Simulation summary

We ran r²SCAN with semicore states on an O atom (bonded to 2 In, 1 Ga and 1 Zn at 2.12 to 2.19 Å) in amorphous InGaZnO4 (cooled at 3 K/ps) (defect-free, quenched sample 8) (remark: such values missed their lab check; a learned potential made the glass) and found that its ¹⁷O QCC (C_Q) is -2.05 MHz.
We ran DFT-r2SCAN on an O atom (bonded to 1 In, 1 Ga and 2 Zn; 3.79 Å from the defect) at interstitial H (charge -1; as H on metal; nearest metals Ga at 1.6 Å, Zn at 1.9 Å, Ga at 2.5 Å, Zn at 3.2 Å and Zn at 3.5 Å) in amorphous mixed oxide of indium, gallium and zinc in the atomic proportions 1:3:6 (remark: such values missed their lab check; a learned potential made the glass; usually not the lowest form at this charge; the sign means little, as η is near 1) and found that its ¹⁷O QCC (C_Q) is -2.44 MHz and its electric field gradient asymmetry parameter is 0.93.
When an O atom (bonded to 2 In and 1 Ga at 1.81 to 2.24 Å) in amorphous In-Ga-Zn oxide (In:Ga:Zn = 1:3:2) (defect-free, quenched sample 4) is calculated with HSE06 on r²SCAN geometries (remark: such values missed their lab check; a learned potential made the glass), the ¹⁷O QCC (C_Q) is 4.66 MHz.
We ran DFT-r2SCAN on an O atom (bonded to 2 In and 1 Ga; 3.79 Å from the defect) at interstitial H (charge +1; as a hydroxyl; nearest metals Ga at 2.7 Å, In at 2.8 Å, In at 2.8 Å, In at 2.8 Å and Zn at 2.9 Å) in amorphous mixed oxide of indium, gallium and zinc in the atomic proportions 3:1:2 (remark: such values missed their lab check; a learned potential made the glass; includes a lasting rearrangement of the glass) and found that its ¹⁷O QCC (C_Q) is 4.26 MHz and its electric field gradient asymmetry parameter is 0.37.
When an O atom (bonded to 3 In and 1 Zn at 2.09 to 2.22 Å) in amorphous ternary oxide containing indium and zinc in a mole ratio of 1 to 1 (defect-free quenched configuration #4) is calculated with r²SCAN with semicore states (remark: such values missed their lab check; a learned potential made the glass), the ¹⁷O QCC (C_Q) is -2.04 MHz.
When an O atom (bonded to 5 Zn; 3.92 Å from the defect) at an O vacancy holding one H (charge -1; as H on metal; the missing O was bonded to 4 Zn; nearest metals Zn at 1.8 Å, Zn at 1.9 Å, Zn at 2.1 Å, Zn at 2.7 Å and Zn at 3.1 Å) in amorphous ternary oxide containing indium and zinc in a mole ratio of 1 to 5 is calculated with LAK on r²SCAN geometries (remark: such values missed their lab check; a learned potential made the glass; it may ionize in a larger cell; metals trap two of the electrons, and in HSE06 such forms are almost never as stable as charge +1), the ¹⁷O QCC (C_Q) is -1.27 MHz.
When an O atom (bonded to 3 In; 3.55 Å from the defect) at an O vacancy holding one H (charge -1; as H on metal; the missing O was bonded to 1 In, 2 Ga and 1 Zn; nearest metals Ga at 1.6 Å, In at 1.8 Å, Ga at 2.1 Å, Zn at 2.6 Å and Zn at 3.6 Å) in amorphous mixed oxide of indium, gallium and zinc in the atomic proportions 1:2:1 is calculated with LAK on r²SCAN geometries (remark: such values missed their lab check; a learned potential made the glass; metals trap two of the electrons, and in HSE06 such forms are almost never as stable as charge +1), the ¹⁷O QCC (C_Q) is 5.40 MHz.
We ran DFT-r2SCAN on an O atom (bonded to 3 In and 1 Zn; 3.65 Å from the defect) at an O vacancy (charge +2; the missing O was bonded to 2 In, 1 Ga and 1 Zn; nearest metals Zn at 2.0 Å, In at 2.2 Å, Ga at 2.3 Å, In at 2.6 Å and Zn at 3.1 Å) in amorphous In-Ga-Zn oxide (In:Ga:Zn = 4:2:3) (remark: such values missed their lab check; a learned potential made the glass) and found that its ¹⁷O QCC (C_Q) is 1.35 MHz and its electric field gradient asymmetry parameter is 0.85.